First-principles data

crystal & symmetry & system & method & surface energy [J/m²] \\
\hline
InBP$_2$ & R3m, No. 160 & (11$\bar{2}$0) surface, film 3.6 angstroms in thickness & PBEsol & 0.25 \\
NiCdSn$_2$ & P$\bar{3}$m1, No. 164 & (10$\bar{1}$0) surface, film 14.6 angstroms in thickness & PET-OMat-S (machine-learned potential) & 0.63 \\